Simulation summary

| crystal | symmetry | system | theory | remark | specific surface energy [J/m2] |
|---|---|---|---|---|---|
| (100) RbKMgH4 surface | I4mm | film thickness 4.1 Å | HSE06 hybrid DFT | - | 0.29 |
| (110) anatase hafnia surface | - | film thickness 8.4 Å | DFT-LDA | doubtful: it includes the strain energy of another functional's geometry | 1.95 |
| (010) ordered Ga2Se1.5Te1.5 surface | Cm | film thickness 4.0 Å | r2SCAN+rVV10 | doubtful: it includes the strain energy of another functional's geometry | 0.37 |
| Rb4Au2O | C2/m | (010) surface, 6.5 Å film | HSE06 hybrid DFT | - | 0.13 |
| (11-20) LaYAsSb surface | R3m | film thickness 10.8 Å | r2SCAN+SOC | doubtful: it includes the strain energy of another functional's geometry | 1.17 |
| (110) Ta2VW3 surface | P4/mmm | film thickness 6.7 Å | HSE12s | doubtful: it includes the strain energy of another functional's geometry | 3.35 |
| (110) Mg3Pd2In surface | P4/mmm | film thickness 4.4 Å | r2SCAN meta-GGA | - | 1.03 |
| (110) Zr3Fe2Ir surface | P4/mmm | film thickness 9.0 Å | DFT (PBEsol) | - | 1.97 |
| (010) Sr3ZnIn surface | Cmcm | film thickness 10.8 Å | HSE06 hybrid DFT | doubtful: it includes the strain energy of another functional's geometry | 0.31 |
| (11-20) ordered In0.5Ga0.5P0.75As0.25 surface | P3m1 | film thickness 4.0 Å | r2SCAN+D3(BJ) | - | 0.62 |
| (001) TiNb2Ru6Al3 surface | Immm | film thickness 6.5 Å | r2SCAN meta-GGA | - | 2.71 |
| (0001) Fe6Co surface | R-3m | film thickness 11.3 Å | HSE06 hybrid DFT | doubtful: it includes the strain energy of another functional's geometry | 2.54 |
| (010) Hf5C4N surface | Immm | film thickness 6.9 Å | optPBE-vdW | doubtful: it includes the strain energy of another functional's geometry | 1.92 |
| Ca2Pb (dicalcium plumbide) | Pnma | (100) surface, film thickness 7.4 Å | HSEsol | doubtful: it includes the strain energy of another functional's geometry | 0.68 |
| La4In3 | R-3 | (11-20) surface, 14.6 Å film | BEEF-vdW | doubtful: it includes the strain energy of another functional's geometry | 0.79 |
| (10-10) BaCoO2 surface | P3121 | film thickness 16.4 Å | rigid-ion Morse (force field) | - | 1.08 |
| Ta4Nb5 | P-3m1 | (10-10) surface, 4.0 Å film | r2SCAN+SOC | doubtful: it includes the strain energy of another functional's geometry | 2.64 |
| (10-10) ScZn2 surface | P63/mmc | film thickness 4.5 Å | optPBE-vdW | doubtful: it includes the strain energy of another functional's geometry | 1.27 |
| FeGe2 (iron digermanide) | I4/mcm | (100) surface, film thickness 8.7 Å | r2SCAN meta-GGA | - | 1.30 |
| Sn5BiSe6 | C2/m | (010) surface, 18.6 Å film | vdW-DF-C09 | doubtful: it includes the strain energy of another functional's geometry | 0.56 |
| Fe2Pt2Ni5 | C2/m | (100) surface, 12.0 Å film | MACE-MPA-0 (machine-learned potential) | - | 1.70 |
| (010) Ti2Nb3N5 surface | C2/m | film thickness 8.6 Å | r2SCAN meta-GGA | - | 1.30 |
| (010) Zr6FeCo5 surface | Cmmm | film thickness 13.3 Å | DFT (PBEsol) | - | 1.74 |
| (110) TiIrZnGa surface | F-43m | film thickness 10.8 Å | WC | doubtful: it includes the strain energy of another functional's geometry | 1.68 |
| CoNiCu3 | R3m | (11-20) surface, 5.0 Å film | AM05 | doubtful: it includes the strain energy of another functional's geometry | 2.61 |
| (11-20) CsLuTe2 surface | P63/mmc | film thickness 6.6 Å | HSE06 hybrid DFT | - | 0.41 |
| (001) Rh2MoO6 surface | P42/mnm | film thickness 13.5 Å | r2SCAN meta-GGA | - | 1.61 |
| (010) Hf2NbVN4 surface | Cm | film thickness 7.8 Å | optPBE-vdW | doubtful: it includes the strain energy of another functional's geometry | 2.67 |
| (100) PtNi6Zn2 surface | C2/m | film thickness 7.6 Å | MACE-MPA-0 (machine-learned potential) | - | 2.01 |
| (100) CoAlGe surface | P4/nmm | film thickness 11.7 Å | rVV10+SOC | doubtful: it includes the strain energy of another functional's geometry | 1.41 |
| (110) Ni4CuAl3 surface | P4/mmm | film thickness 4.1 Å | HSE06 hybrid DFT | doubtful: it includes the strain energy of another functional's geometry | 1.72 |
| (101) LuPb2 surface | I4/mmm | film thickness 10.9 Å | SevenNet-0 (machine-learned potential) | - | 0.38 |